{"formula": "Sn2Ge3Se4Te", "sg": "Cm", "case": "(010) surface, 6.1 Å film", "xc": "r2SCAN", "surface energy [J/m2]": 0.32}
{"formula": "orthorhombic AlIn2As3", "sg": "Cmc21, No. 36", "case": "(110) slab, 12.4 Å thick layer", "xc": "PBEsol", "surface energy [J/m2]": 0.55}
{"formula": "BaPd2Au", "sg": "R-3m", "case": "(10-10) surface, 4.0 Å film", "xc": "HSE06", "remark": "doubtful: it includes the strain energy of another functional's geometry", "surface energy [J/m2]": 0.90}
{"formula": "tetragonal FeVTi2", "sg": "P4/mmm, No. 123", "case": "(110) slab, 8.3 Å thick layer", "xc": "SevenNet-l3i5 (machine-learned potential)", "surface energy [J/m2]": 1.71}